Calculated properties

revTPSS predicts that Al2B4AsP3Sb2 (Cm) (remark: doubtful: it includes the strain energy of another functional's geometry) has a formation energy of 0.0 eV per atom.
N12 predicts that rhombohedral Ba<sub>2</sub>Au<sub>6</sub>ZnGa intermetallic (R-3m, rhombohedral) (remark: doubtful: it includes the strain energy of another functional's geometry) has a formation energy of -0.4 eV per atom.
optB88-vdW gives orthorhombic Ag<sub>4</sub>Pd<sub>2</sub>InSb (silver palladium indium antimonide) (Immm, orthorhombic) (remark: doubtful: it includes the strain energy of another functional's geometry) a formation energy of -0.1 eV per atom.
r2SCAN+D3(BJ) gives a 2D form of orthorhombic ZnTeMoO<sub>6</sub> (P2<sub>1</sub>2<sub>1</sub>2, orthorhombic) (number of layers: 1) a formation energy of -1.6 eV per atom.
PET-MAD-S 1.6 (machine-learned potential) predicts that WAs2 (C2/m) has a formation energy of -0.1 eV per atom.
PET-MAD-S 1.6 (machine-learned potential) gives cubic Nb<sub>3</sub>Al<sub>2</sub>C (niobium aluminum carbide) (P4<sub>1</sub>32, cubic) a formation energy of -0.6 eV per atom.
PET-OMat-S (machine-learned potential) predicts that trigonal Co<sub>2</sub>AgCu<sub>3</sub> intermetallic (P3m1, trigonal) has a formation energy of 0.1 eV per atom.
r2SCAN meta-GGA predicts that tetragonal ordered Ba<sub>0.8</sub>Sr<sub>0.2</sub>Au (P4/mmm, tetragonal) has a formation energy of -0.8 eV per atom.
r2SCAN meta-GGA predicts that tetragonal Co<sub>2</sub>ZnSi (cobalt zinc silicide) (P4/mmm, tetragonal) has a formation energy of -0.3 eV per atom.
vdW-DF-cx gives monoclinic Sc<sub>3</sub>As<sub>2</sub>Se (C2/c, monoclinic) (remark: doubtful: it includes the strain energy of another functional's geometry) a formation energy of -1.6 eV per atom.
r2SCAN+SOC predicts that tetragonal MgHfPt<sub>2</sub>Sb<sub>2</sub> (magnesium hafnium platinum antimonide) (I-42d, tetragonal) (remark: doubtful: it includes the strain energy of another functional's geometry) has a formation energy of -0.9 eV per atom.
MACE-MPA-0 (machine-learned potential) gives rhombohedral BaBi<sub>2</sub>Al<sub>2</sub>O<sub>7</sub> (barium bismuth aluminum oxide) (R32, rhombohedral) a formation energy of -2.4 eV per atom.